With r2SCAN+rVV10, we obtain for Cr3Se4 (P-3m1) an electrons per atom (filled shells, Cr 3d) of 4.8, a band centre from the Fermi level (filled shells, Cr 3d) of -2.65 eV, an electrons per atom (filled shells, Se 4p) of 4.6 and a band centre from the Fermi level (filled shells, Se 4p) of -3.84 eV.